A Zn atom (bonded to 4 O at 1.98 to 2.05 Å) in amorphous In-Zn oxide (In:Zn = 1:3) (defect-free, quenched sample 1) was studied in r2SCAN with semicore states (remark: such values missed their lab check; a learned potential made the glass), where its ⁶⁷Zn quadrupole coupling C_Q (eQV_zz/h) equals 22.6 MHz.
the reaction CH3CH2C* → CH3CHC* + H* on Rh(211) was studied in rev-vdW-DF2, where its d(C–H) at the transition state for the bond being cleaved equals 1.62 Å, its magnitude of the imaginary frequency at the transition state in the rigid-slab approximation equals 839 cm-1, its q<sub>Bader</sub>(ads) at the TS equals -0.26 e and its zero-point energy correction to the forward activation energy equals -0.15 eV.
an isolated neutral S–Zn atom pair (lowest electronic state found, unrestricted calculation) was studied in scalar-relativistic Hartree-Fock (remark: unlike r2SCAN's), where its twice the total spin projection (2S_z) at 2 Å equals 2.
Within ωB97M-V//PBE0-D3(BJ) in PySCF, the gas-phase reaction Mo(PF3)6 → Mo(PF3)5 + PF3 (remark: this method missed its lab check) is found to have a heat of reaction, ΔH, at 298 K of 183.6 kJ mol⁻¹.
Within transition-state theory on optB88-vdW//r2SCAN+rVV10, bis(cyclopentadienyl)cobalt adsorbed on bare cobalt(0001) (A = 0.84 nm² per cell) (remark: not checked against measurements; crowded by its periodic images; the adsorbed molecule has a nearly broken bond) is found to have an Arrhenius activation energy for molecular desorption (250 °C) of 1.42 eV, a lg(k<sub>des</sub>/s⁻¹), molecular desorption, T = 150 °C of 1.3, a lg(k<sub>des</sub>/s⁻¹), molecular desorption, T = 250 °C of 4.5, a lg(k<sub>des</sub>/s⁻¹), molecular desorption, T = 350 °C of 6.7 and a lg(k<sub>des</sub>/s⁻¹), molecular desorption, T = 450 °C of 8.3.
Within PBE0-D3(BJ)//ωB97X-D3(BJ), gaseous SbOBr2 (name: dibromooxoantimony) (remark: not checked against measurements) is found to have an adiabatic ionization potential with rearrangement of the cation of 8.81 eV, an electron affinity (vertical) of 3.51 eV, an adiabatic electron affinity EA_ad of 3.98 eV and a vertical detachment energy (VDE) of the anion of 4.21 eV.
gaseous Mo(CO)4(PF3)⁻ (doublet, anion of: tetracarbonyl(trifluorophosphine)molybdenum) was studied in ωB97X-D3(BJ), where its zero point energy (ZPE) equals 1.163 eV.
Within DFT-PBEsol, the Σ19 (532)[-111] symmetric tilt grain boundary in diamond-cubic Si (remark: not checked against measurements) is found to have a separation energy of 2.35 J/m2.
Pt(MeCp)Me3 adsorbed on bare bixbyite Y2O3(111) (coverage 0.52 per nm², intact) was studied in ωB97M-V//r2SCAN+rVV10 (remark: not checked against measurements; partly dissociated, with a bond stretched by over 18%), where its E<sub>slab</sub>+ads − E<sub>slab</sub> − E<sub>ads</sub>,free equals -1.47 eV.
the reaction SiFCH3* → SiCH3* + F* on Si-terminated tetragonal WSi2(112) was studied in RPBE//rev-vdW-DF2 (remark: the surface itself rearranges), where its forward barrier E<sub>a</sub>,fwd, referenced to the adsorbed reactant equals 0.68 eV.
the reaction (EtCp)* → cyclo[C(CHCH3)CHCHCHCH]* + H* on Ni-terminated δ-Ni2Si(100) (axes b < a < c) was studied in r2SCAN+rVV10//rev-vdW-DF2 (remark: the same calculation in rev-vdW-DF2 missed its lab check), where its forward barrier E<sub>a</sub>,fwd, referenced to the adsorbed reactant equals 0.54 eV.
the gas-phase reaction HfCl3(NEt2) → HfHCl3 + EtN=CHMe was studied in transition-state theory on r2SCAN-D4//PBE0-D3(BJ) (remark: not checked against measurements; the saddle lies below the separated products), where its log10 of the high-pressure-limit unimolecular rate constant k∞ in s⁻¹ at 200 °C equals -5.6, its log10 of the high-pressure-limit unimolecular rate constant k∞ in s⁻¹ at 300 °C equals -2.3 and its log10 of the high-pressure-limit unimolecular rate constant k∞ in s⁻¹ at 400 °C equals 0.1.
Within transition-state theory on r2SCAN+rVV10, the reaction Ru(EtCp)2 → C14H17Ru* + H* (by C-H scission; Ru(EtCp)2 = bis(ethylcyclopentadienyl)ruthenium) at a full inhibitor layer of trimethoxy(propyl)silane (bound by Si(nPr)(OMe)3 → SiC5H13O2* + CH2O* + ½ H2; 2.0 per nm²) on bare W(110) (1.48 nm² cell, gas at 10 Pa) (remark: not checked against measurements; the inhibitors move aside, over an unknown barrier; with estimated vibrations) is found to have an Arrhenius parameter E<sub>a</sub> for the rate constant from the adsorbed state at 250 °C of 1.04 eV, a log10 of the frequency factor for reaction of the adsorbed molecule in s⁻¹ at 250 °C of 12.6, a lg(k/s⁻¹) for the reaction starting from the adsorbed state, 250 °C of 2.6, a log10 of the rate constant of the reverse reaction in s⁻¹ at 250 °C of 2.3 and a log10 of the reaction probability per surface collision at 250 °C of -6.8.
the gas-phase reaction [AgI]2 → 2 AgI was studied in a collision-limit estimate on ωB97M-V//PBE0-D3(BJ) (remark: not checked against measurements), where its maximum possible log10 k∞ at 200 °C, k∞ in s⁻¹ equals -4.2, its maximum possible log10 k∞ at 300 °C, k∞ in s⁻¹ equals -0.5 and its maximum possible log10 k∞ at 400 °C, k∞ in s⁻¹ equals 2.1.
Within PBEsol ΔSCF on HSE06 geometries, a Hf atom (bonded to 7 O at 2.03 to 2.22 Å; 2.1 Å from the defect's centre; 6.1 Å into the amorphous HfO2 from the interface) at an O vacancy (charge +2; 4.4 Å into the amorphous HfO2 from the interface) in a stack of a-HfO<sub>2</sub>/a-In<sub>3</sub>GaZn<sub>2</sub>O<sub>8</sub> stack (remark: atoms' shifts narrowly missed their lab check; one small model of the interface; includes a wider rearrangement of the stack; atoms move off their sites; the defect has rebonded away from its first site; the frozen core made Hf's shifts 21% too large in test molecules) is found to have a hafnium 4f binding energy minus its average over the interior of the amorphous HfO<sub>2</sub> lacking the defect of 0.21 eV, an initial-state term of the Hf 4f XPS chemical shift, measured from the mean peak position within the amorphous HfO<sub>2</sub> layer of the model without the defect of 0.24 eV and a Hf 4f CLS, screening part (ref. mean line inside defect-free a-HfO<sub>2</sub>) of -0.03 eV.
Within PBEsol ΔSCF on r2SCAN geometries, the As-C pair (As<sub>C</sub>–C<sub>i</sub>) in cubic diamond (C) (charge -1, atom: C with 3 C at 1.33 to 1.38 Å, part of the defect) (remark: such values missed their lab check) is found to have a ΔE<sub>B</sub>(C 1s) relative to the perfect crystal of -6.05 eV.